Simulation summary

With GGA-PBEsol, we obtain for (10-15)[1-210] STGB in hcp Ti (remark: the same calculation in r2SCAN missed its lab check) an EGB of 0.823 J m⁻². With GGA-PBEsol, we obtain for (20-25)[1-210] STGB in hcp Hf (remark: the same calculation in r2SCAN missed its lab check; a lower structure may exist) an EGB of 0.669 J m⁻². Calculations on the (44-83) twin grain boundary in WC-structured TaN with r²SCAN (remark: not checked against measurements; a lower structure may exist) yield an EGB of 2.963 J m⁻² and an interface excess volume per area of 0.60 Å.